{"compound": "SiC", "space_group": "P6_3mc, no. 186", "system": "Nb substituting for Si at the 30° Si-core basal Shockley partial, 4H polytype, Burgers vector 1/3⟨1-100⟩, line along ⟨11-20⟩, glide plane (0001), core structure: glide set, with its core atoms paired along the line, one defect per 12.3 Å of line", "method": "r2SCAN", "d_NN(Nb) at the dislocation core, q = +1 [angstrom]": 2.03, "Löwdin Q(Nb), core site, charge state +1 [e]": 1.24, "distance of the lowest-energy site from the dislocation core centre, charge state +1 [angstrom]": 2.7, "excess Voronoi volume, in the undecorated dislocation core, of the lowest-energy site for defect charge +1 [%]": 4.3}